DFT results

Compound; Case; Theory; Remark; Result
gas-phase reaction Se(OMe)2 + H2O → Se(OH)(OMe) + MeOH; -; PBE0-D3(BJ); "not checked against measurements; the barrier from the reactants' complex may be much higher"; "single-step enthalpy of the transition state relative to separated reactants at 298 K 105.9 kJ/mol; single-step activation entropy from isolated reactants at T = 298 K, p = 1 bar -154 J/(mol K)"
CO on Ni(111); lateral cell area: 0.85 nm²; RPBE//rev-vdW-DF2; "not checked against measurements; lies above a mixture of thinner and denser layers in rev-vdW-DF2"; mean adsorption energy per adsorbate at 10.6 per nm² (negative values mean binding) -1.20 eV